Computed values

Within HSE06@PBE, a (010)-oriented surface of hafnium germanate (HfGeO4) (space group Cmmm) (10.0 Å thin film) is found to have an E_vac − E_VBM of 8.3 eV.